Calculated properties

Calculations on Ga2SnI6 in R3 with PET-MAD-S 1.6 (machine-learned potential) (remark: doubtful: it includes the strain energy of another functional's geometry) yield a formation energy of -0.71 eV per atom.

With N12, we obtain for LaIrO4 in P21/c (remark: doubtful: it includes the strain energy of another functional's geometry) a formation energy of -1.84 eV per atom.

Calculations on TiIrCoSi in F-43m with SevenNet-0 (machine-learned potential) (remark: not the ground state) yield a formation energy of -0.78 eV per atom.

With MACE-MPA-0 (machine-learned potential), we obtain for SmTlTe2 in R-3m a formation energy of -1.11 eV per atom.

With MACE-MPA-0 (machine-learned potential), we obtain for a sheet of Ge2SSe in P21/c (1 layer) (remark: doubtful: it includes the strain energy of another functional's geometry) a formation energy of -0.22 eV per atom.

With LDA, we obtain for MgAc2O4 in I4/mmm (remark: doubtful: it includes the strain energy of another functional's geometry) a formation energy of -3.54 eV per atom.

With MACE-MPA-0 (machine-learned potential), we obtain for Cu4CrFeSn2S8 in I-4m2 a formation energy of -0.33 eV per atom.

With SevenNet-0 (machine-learned potential), we obtain for Rh2AgZn3 in P4/mmm a formation energy of -0.31 eV per atom.